DFT results

crystal & space group & method & remark & mixing energy relative to Si$_4$GeSn$_3$ and Si$_4$CSn$_3$ in the Pm structure [meV per atom] \\
\hline
Si$_8$GeCSn$_6$ & Cm, #8 & LAK & doubtful: it includes the strain energy of another functional's geometry & 91.85 \\